Q: What does r²SCAN on HSE06 geometries give for a defect pair of a N-for-O substitution and the H interstitial in m-ZrO₂ (charge -1, spin 1/2, on the O site with 3 Zr at a mean 2.09 Å, about C1 symmetry, nucleus: Zr with 7 O at 2.09 to 2.27 Å, 3.3 Å from the atom with the most spin) (remark: hardly checked against measurements for such a metal; this charge is never the stable one; the orbital term is left out, and may be large; the isotropic part lacks core polarization; in a test radical the isotropic part was over 25% off the all-electron value)?
A: The ⁹¹Zr anisotropic hyperfine coupling constant b (A∥ = a + 2b) is -5.69 MHz.

Q: What does r²SCAN on HSE06 geometries give for the H interstitial in monoclinic HfZrO₄ in No. 7 (polar orthorhombic phase, Hf and Zr in alternate (001) planes, charge 0, spin 1/2, about C1 symmetry, nucleus: Zr with 7 O at 2.10 to 2.29 Å and 1 H at 2.56 Å, with the most spin) (remark: hardly checked against measurements for such a metal; this charge is never the stable one; the orbital term is left out, and may be large; the isotropic part lacks core polarization; in a test radical the isotropic part was over 25% off the all-electron value)?
A: The ⁹¹Zr anisotropic hyperfine coupling constant b (A∥ = a + 2b) is -15.1 MHz.